Calculated properties

1. clean Pt(111), one impact of a neutral 14.3 eV Xe atom, incident at 45° from the normal, on a line that passes 1.17 Å from Pt at the top and 1.94 Å from Pt at the top, slab at 0 K, depths below the host's highest atom, negative above it: r2SCAN molecular dynamics (remark: one trajectory, not a mean) distance from the projectile to its nearest atom (at 84.3 fs) 2.00 Å, distance from the projectile to its nearest atom (at 92.6 fs) 2.07 Å, distance from the projectile to its nearest atom (at 134.2 fs) 2.65 Å, distance from the projectile to its nearest atom (at 173.5 fs) 3.10 Å, distance from the projectile to its nearest atom (at 232 fs) 3.92 Å, distance from the projectile to its nearest atom (at 271.1 fs) 4.67 Å